Simulation summary

Crystal; System; Functional; Remark; Largest free energy barrier at 25 °C measured from the reactants or any preceding minimum [kJ/mol]; lg(k/s⁻¹) per bond from Eyring theory at 25 °C and c(etchant) = 1 mol/L
the aqueous cleavage of the Ge-O bond of Ge(OGeH3)(OH)2-OGeH3 (a cluster model of GeO2) by acid hydrolysis with H3O⁺; 3 further explicit waters, etchant at 1 mol/L, associative path; LC-ωPBE-D3(BJ)/SMD//B3LYP-D4; "this method missed its lab check; probably too high, as the hydronium must stay beside the bond"; 51.8; 3.7